ordered Ga0.4Al0.5In0.1P0.4Sb0.6 (#8) was studied in DFT-HSE06 (remark: doubtful: it includes the strain energy of another functional's geometry), where its mixing enthalpy with respect to R3m Ga2Al3P2Sb3 and R3m Ga2In3P2Sb3 equals 8.640 meV/atom.